CuIn3P2Te2 in P-4m2; DFT (LDA); Voigt–Reuss–Hill shear modulus 26.11 GPa; isotropic Young's modulus in the Voigt–Reuss–Hill (VRH) scheme 68.88 GPa; elastic tensor component C11 103.8 GPa; elastic tensor component C12 35.28 GPa; elastic tensor component C13 51.78 GPa; elastic tensor component C33 86.26 GPa
Li2MgSi in F-43m; DFT-HSE06; theoretical band gap Eg 0.48 eV
Zr6RuSi2 in P-62m; SCAN (remark: doubtful: it includes the strain energy of another functional's geometry); ΔHf -0.63 eV per atom
Sc5Bi4S in I4/mmm; PET-OMat-S (machine-learned potential); ΔHf -0.82 eV per atom